amorphous Al2O3 surface with OH at an areal density of 7.2 nm⁻², surface Al atom (bonded to 4 O, and to N of the adsorbate; 1.7 Å below the adsorbate-free surface's top heavy atom) beside intact adsorbed Al(NMe2)3, adsorbed at an areal density of 0.90/nm² by PBEsol ΔSCF on r2SCAN+rVV10 geometries (remark: its lab check passed, but had no case like this; one small patch, and a learned potential made the glass; the surface is metastable, as it has a lower form; its calibration, in a metal, may not carry over; at best metastable, as a reacted form is lower; a bond of the surface opens) → core-level Al 2p3/2 binding energy (from the vacuum level of the adsorbate-free surface, calibrated to one measured line) 79.14 eV